Q: What does HSE06+D3 give for sodium hexachlorohafnate (R-3)?
A: The net magnetic moment is 0.00 μB per atom.

Q: What does r2SCAN meta-GGA give for TaVAuC (P-3m1)?
A: The density is 13.35 g/cm³, the energy above competing phases is 85 meV/atom, the cohesive energy is 6.33 eV/atom and the states at Fermi level is 0.71 per eV per atom.

Task: estimate the r2SCAN meta-GGA result for NaReN2 (P-6m2) (elements: metals).
Answer: energy of the cheapest swap of two unlike atoms 11.36 eV

Task: estimate the r2SCAN meta-GGA result for a (10-1)-oriented Be10AlCl3F20 surface (C2).
Answer: surface energy 0.26 J/m²

Q: What does r2SCAN meta-GGA give for a (021)-oriented In4Sn3Ta3S20 surface (P1) (remark: perhaps lowered by a distortion)?
A: The surface energy is 0.13 J/m².

Q: What does r2SCAN meta-GGA give for ScIr3Sn2 (P-6m2)?
A: The volume is 19.8 Å³ per atom.

Task: estimate the r2SCAN meta-GGA result for Mg4Zn7O11 (R-3m).
Answer: theoretical band gap 2.69 eV

Q: What does r2SCAN+rVV10 give for NiNb3F18 (P321)?
A: The largest atomic moment is 0.87 μB, the magnetisation is 0.04 T and the lead of parallel spins over the best other order is 18 meV per magnetic atom.